Formula	Space group	System	Method	Remark	ω$_{max}$(Γ) [cm-1]
Sc$_2$IrCu	#225	+2.4% isotropic strain within the (110) plane	GGA-PBEsol	without LO-TO splitting	269
Sc$_2$SiGeO$_7$	#8	-1.5% isotropic strain within the (001) plane	r²SCAN	without LO-TO splitting	1113